Computed values

According to r2SCAN+rVV10, a freestanding (101)-oriented HfO2 thin film 12 cation layers thick, cut from the ferroelectric orthorhombic Pca2_1 phase (polar axis c, with 1 × (OH⁻ added on the positive face and H⁺ added on the negative face) per 36 Å² cell) (remark: not checked against measurements) has an effective coordination number in cation layer 1 (counted from the polarization's positive face) of 5.3, an effective coordination number in cation layer 2 (counted from the polarization's positive face) of 6.8, an effective coordination number in cation layer 3 (counted from the polarization's positive face) of 6.8, an effective coordination number in cation layer 4 (counted from the polarization's positive face) of 6.7, an effective coordination number in cation layer 5 (counted from the polarization's positive face) of 6.8 and an effective coordination number in cation layer 6 (counted from the polarization's positive face) of 6.8.
According to HISS, the Ga-Pt pair (GaSi–PtSi) in Si (net spin 0 μB at charge +1 and 1 μB at charge 0) (remark: such values missed their lab check) has an emission width at 0 K (electron capture at charge +1) of 0.11 eV and an emission width at 0 K (hole capture at charge 0) of 0.11 eV.
According to r2SCAN-D4/SMD//B3LYP-D4, the aqueous cleavage of the Si-As bond of Si(OH)3-AsH2 (a cluster model of arsenic-doped silicon) by F⁻ (3 further explicit waters, etchant at 1 mol/L, associative path) (remark: this method missed its lab check; the change with temperature is unreliable) has a log10 of the Eyring rate per bond in s⁻¹ (80 °C, 1 mol/L of etchant) of 5.8.
According to optB88-vdW//r2SCAN+rVV10, the reaction Ru(EtCp)2 → C14H17Ru* + H* (by C-H scission; Ru(EtCp)2 = bis(ethylcyclopentadienyl)ruthenium) at a full inhibitor layer of benzaldehyde (bound by benzaldehyde → C7H5O* + ½ H2; 2.5 per nm²) on clean Ru(0001) (1.57 nm² cell) (remark: not checked against measurements; the inhibitors move aside, over an unknown barrier) has a transition-state energy (relative to the separated reactants) of 1.07 eV, an activation barrier (from the adsorbed state) of 2.28 eV, a shift of the transition-state energy by the inhibitor (inhibited less uninhibited surface, each at its best site) of 2.75 eV and a reaction energy (from the separated reactants to the adsorbed products) of 0.81 eV.